| compound | space group | case | method | remark | result |
|---|---|---|---|---|---|
| acid dissociation [Ce(NO3)(H2O)7]²⁺ ⇌ [Ce(NO3)(OH)(H2O)6]⁺ + H⁺ in water | - | ligand, in any protonation state: nitrate | ωB97M-V/C-PCM//B3LYP-D4 with no outer waters and a literature proton hydration energy | the same calculation in ωB97M-V/SMD missed its lab check | acid dissociation exponent at 25 °C 1.3 |
| HfO2 | Pca21 | C on O's site next to interstitial H, charge 0, spin 1/2, on the O site with 3 Hf at a mean 2.10 Å, about C1 symmetry, nucleus: O with 3 Hf at 2.04 to 2.19 Å, 2.62 Å from the atom with the most spin | HSE | this charge is never the stable one; the electron may be partly the host's own | smallest-magnitude principal value of the ¹⁷O hyperfine tensor -12.2 MHz; intermediate-magnitude principal value of the ¹⁷O hyperfine tensor -12.5 MHz; largest-magnitude principal value of the ¹⁷O hyperfine tensor -39.4 MHz; core-polarization contribution to the ¹⁷O isotropic hyperfine coupling constant 7.37 MHz |
| interstitial hydrogen in amorphous indium zinc oxide (In:Zn = 1:2) | - | 156-atom model no. 3, EF = E_CBM, chemical potential from ½H2 | r²SCAN | a learned potential made the glass; the activation energy is too high, to judge by measurements | formation plus migration energy for long-range diffusion, from the lowest-energy site, charge state +1 -0.27 eV |
| argutite (germanium dioxide) | - | Sc_Ge, charge 0, spin 1/2, about Cs symmetry, nucleus: O with 3 Ge at 1.89 to 1.91 Å, 2.61 Å from the atom with the most spin, mean of 2 alike | HSE | - | p-projected spin magnetization within the atom's PAW sphere 0.034 electrons |